LAK predicts that Sb at the Te position (3-fold site) in Bi₂GeTe₄ [R3̄m, #166] (substituted fraction x = 1/16) (remark: doubtful: it includes the strain energy of another functional's geometry) has a substitution energy E_sub of 0.90 eV. DFT (PBEsol) gives As substituting for Te in Cd2SeTe [P-4m2] (under -2.4% of biaxial strain in the (001) plane, 1 in 8) (remark: doubtful) a substitution energy E_sub of 1.28 eV. PET-MAD-S 1.6 (machine-learned potential) predicts that Al substituting for Si (site 6 of 7) in Ge3Si7 [Cm] (1 in 21) has a substitution energy E_sub of 0.49 eV. r²SCAN+SOC predicts that Sn at the In position in Ga₄In₂P₃Sb₃ [Pmm2, #25] (substituted fraction x = 1/4) (remark: doubtful: it includes the strain energy of another functional's geometry) has a substitution energy E_sub of 1.08 eV. PET-OMAD-S (machine-learned potential) gives Lu substituting for Zr (site 1 of 2) in a sheet of HfZr2TaS8 (1 in 4) a substitution energy E_sub of 0.08 eV. r2SCAN meta-GGA predicts that Se at the Sb position in NaSbSn [P6₃mc, #186] (substituted fraction x = 1/8) (remark: doubtful) has a substitution energy E_sub of -0.41 eV. DFT (PBEsol) predicts that Br at the Te position in a sheet of MoSTe (substituted fraction x = 1/12) has a substitution energy E_sub of 0.42 eV. r²SCAN+D3(BJ) predicts that Te substituting for S (site 2 of 4) in InGa3S4 [P3m1] (1 in 16) has a substitution energy E_sub of 1.03 eV. revPBE+D3(BJ) gives As at the Si position in Cu₂LaSi₂ [I4/mmm, #139] (substituted fraction x = 1/10) (remark: doubtful: it includes the strain energy of another functional's geometry) a substitution energy E_sub of -0.38 eV. PBE+D3(BJ) gives Sn at the Ga position in ordered In₀.₅Ga₀.₅Se₀.₅Te₀.₅ [P6̄m2, #187] (-0.5% biaxial strain in the (0001) plane (indexed on the ordered cell), 1 in 8) a substitution energy E_sub of 0.98 eV. PET-OMat-S (machine-learned potential) predicts that Al at the Ga position in wurtzite GaN [P6₃mc, #186] (substituted fraction x = 1/18) has a substitution energy E_sub of -1.86 eV. DFT-LDA gives P at the Te position (site 3 of 3) in ordered GaTe₀.₇₅Se₀.₂₅ [P3̄m1, #164] (substituted fraction x = 1/18) (remark: doubtful: it includes the strain energy of another functional's geometry) a substitution energy E_sub of 0.62 eV. DFT (PBE) gives Sb at the Sn position in O₄SnTi [I4̄m2, #119] (substituted fraction x = 1/5) a substitution energy E_sub of 1.49 eV. r²SCAN+D3(BJ) predicts that As at the O position (site 3 of 5) in O₂Si [C2, #5] (substituted fraction x = 1/16) (remark: doubtful: it includes the strain energy of another functional's geometry) has a substitution energy E_sub of 6.15 eV. DFT-LDA gives Zr at the Sc position (site 2 of 2) in AlN₃ScY [P1, #1] (substituted fraction x = 1/4) (remark: doubtful: it includes the strain energy of another functional's geometry) a substitution energy E_sub of 0.12 eV. PET-OMat-S (machine-learned potential) gives B at the C position in α-C₂La (substituted fraction x = 1/16) a substitution energy E_sub of 0.88 eV. PET-MAD-S 1.6 (machine-learned potential) predicts that vanadium at the Ta position in PTa [I4₁md, #109] (substituted fraction x = 1/18) has a substitution energy E_sub of 0.29 eV. SevenNet-l3i5 (machine-learned potential) predicts that As substituting for Se in a sheet of TaSe2 (1 in 24) has a substitution energy E_sub of 0.94 eV. r2SCAN meta-GGA predicts that Ag at the Hg position in ordered Cd₀.₇₅Hg₀.₂₅S [Amm2, #38] (substituted fraction x = 1/4) (remark: doubtful) has a substitution energy E_sub of 0.99 eV. r2SCAN meta-GGA predicts that I substituting for S (next to 1 Cd and 3 Hg) in CdHgS2 [R3m] (1 in 14) has a substitution energy E_sub of 0.50 eV. PET-OMat-S (machine-learned potential) predicts that Li at the Mg position (10-fold site) in AlMg₄Sb [R3̄m, #166] (substituted fraction x = 1/16) has a substitution energy E_sub of -0.16 eV. r2SCAN meta-GGA gives Zr at the Sc position in cryolite-type Cl₆Na₃Sc (substituted fraction x = 1/4) (remark: doubtful: it includes the strain energy of another functional's geometry) a substitution energy E_sub of 2.03 eV. MACE-MPA-0 (machine-learned potential) predicts that Ta substituting for Nb in Zr2NbMoN4 [Pmm2] (1 in 4) has a substitution energy E_sub of -0.03 eV. DFT-LDA gives P at the Te position (site 1 of 4) in ordered Sn₀.₂Ge₀.₈Se₀.₂Te₀.₈ [Cm, #8] (substituted fraction x = 1/12) (remark: doubtful: it includes the strain energy of another functional's geometry) a substitution energy E_sub of 0.67 eV.